Computed values

crystal; space group; method; remark; result
K2InF5; #123; SG4; doubtful: the cell is unstable against strain in DFT; "second-order elastic constant C11 29.80 GPa; second-order elastic constant C12 3.83 GPa; second-order elastic constant C13 5.80 GPa; second-order elastic constant C33 105.8 GPa; second-order elastic constant C44 -7.54 GPa"
TiIrCu2; #129; MACE-MPA-0 (machine-learned potential); doubtful: the cell is unstable against strain in DFT; "second-order elastic constant C11 167.9 GPa; second-order elastic constant C12 190.2 GPa; second-order elastic constant C13 118.7 GPa; second-order elastic constant C33 273.6 GPa; second-order elastic constant C44 77.70 GPa"
Sr3Ta2O8; #166; PBEsol; doubtful: the cell is unstable against strain in DFT; "second-order elastic constant C11 104.8 GPa; second-order elastic constant C12 47.54 GPa; second-order elastic constant C13 74.56 GPa; second-order elastic constant C33 223.6 GPa; second-order elastic constant C44 -16.39 GPa"
Al7NAs6; R3m; PET-OMat-S (machine-learned potential); -; "second-order elastic constant C11 -628.5 GPa; second-order elastic constant C12 802.0 GPa; second-order elastic constant C13 37.07 GPa; second-order elastic constant C33 157.7 GPa; second-order elastic constant C44 -43.53 GPa"
Cs2LiSb; #216; optB88-vdW; doubtful: the cell is unstable against strain in DFT; "second-order elastic constant C11 27.10 GPa; second-order elastic constant C12 11.38 GPa; second-order elastic constant C44 -21.11 GPa"
Ti5Cu3; P-4m2; EAM (force field); doubtful: it relaxed to a cell whose proportions differ from the given one's by over 8%; "second-order elastic constant C11 209.4 GPa; second-order elastic constant C12 35.23 GPa; second-order elastic constant C13 42.19 GPa; second-order elastic constant C33 221.5 GPa; second-order elastic constant C44 -0.35 GPa"
HfPdCuSn2; #119; HSE06; doubtful: the cell is unstable against strain in DFT; "second-order elastic constant C11 111.4 GPa; second-order elastic constant C12 127.0 GPa; second-order elastic constant C13 100.0 GPa; second-order elastic constant C33 163.2 GPa; second-order elastic constant C44 36.11 GPa"
In2HfN3; #164; PET-OMat-S (machine-learned potential); -; "second-order elastic constant C11 250.7 GPa; second-order elastic constant C12 80.66 GPa; second-order elastic constant C13 54.24 GPa; second-order elastic constant C33 228.4 GPa; second-order elastic constant C44 -8.50 GPa"